Formula, System, Functional, Remark, Thermochemical threshold at 0 K [eV]
gas-phase ion-pair formation e⁻ + SnH3(NHMe) → SnH2(NHMe)⁺ + H⁻ + e⁻, -, B2GP-PLYP-D3(BJ)//ωB97X-D3(BJ), not checked against measurements, 9.12
the gas-phase dissociative ionization e⁻ + TaCl4(NEt2) → TaCl4⁺ + NEt2 + 2 e⁻, -, ωB97M-V//ωB97X-D3(BJ), not checked against measurements, 10.46
the gas-phase dissociative electron attachment e⁻ + RuOCl3 → RuOCl2⁻ + Cl, -, CCSD(T)//ωB97X-D3(BJ), not checked against measurements; some of this molecule's thresholds have a large triples correction, -0.76
gas-phase dissociative ionization e⁻ + NHMe → NMe + H⁺ + 2 e⁻, parent molecule: methylaminyl radical, PBE0-D3(BJ)//ωB97X-D3(BJ), not checked against measurements, 17.14
the gas-phase dissociative electron attachment e⁻ + SiCl(NH2)3 → SiCl(NH2)2⁻ + NH2, -, PBE0-D3(BJ)//ωB97X-D3(BJ), not checked against measurements, 3.14
the gas-phase dissociative ionization e⁻ + MeC≡CMe → CH3CC⁺ (rearranged) + CH3 + 2 e⁻, parent molecule: 2-butyne, PBE0-D3(BJ)//ωB97X-D3(BJ), -, 14.06
reaction RhCl2Br(g) + e⁻ → RhCl2⁺(g) + Br(g) + 2e⁻, -, ωB97M-V//ωB97X-D3(BJ), not checked against measurements; a ground state's spin is unsure, 11.76
Ni(CO)2⁺ + C2H4 + 2e⁻ channel in electron ionization of gas-phase Ni(C2H4)(CO)2, -, r2SCAN-D4//ωB97X-D3(BJ), not checked against measurements; the double hybrid and the other functionals disagree, 9.95
reaction SiBrI3(g) + e⁻ → SiI3⁺(g) + Br(g) + 2e⁻, -, PBE0-D3(BJ)//ωB97X-D3(BJ), not checked against measurements, 10.80
gas-phase dissociative ionization e⁻ + YMe2(OH) → YMe(OH) + CH3⁺ + 2 e⁻, -, ωB97M-V//ωB97X-D3(BJ), not checked against measurements, 12.59
ion-pair production in the gas phase (e + SnHI → SnH⁺ + I⁻ + e), -, ωB97M-V//ωB97X-D3(BJ), not checked against measurements, 6.93
the gas-phase dissociative electron attachment e⁻ + CH2CHO → C2H3 + O⁻, parent molecule: vinoxy radical, CCSD(T)//ωB97X-D3(BJ), not checked against measurements, 3.98